First-principles data

bare GaN(10-10), recoil ejection of N from the surface, kick along the outward normal to the N atom, which has 3 N-Ga bonds to the surface and is outermost, 0.99 nm² cell at 0 K, one trajectory after a recoil of 8.135 eV
functional: r2SCAN molecular dynamics
outward normal displacement of N at t = 68.63 fs: 3.56 Å
outward normal displacement of N at t = 87.64 fs: 4.03 Å